Calculated properties

## Ni4La8Br7 (No. 12)
DFT (r2SCAN) results
remark: the magnetic order is undecided
magnetic moment: 0.00 μB per atom